Calculations on rhombohedral MoSTe (R3m, no. 160) with HSE06@PBE yield a calculated direct band gap of 1.823 eV.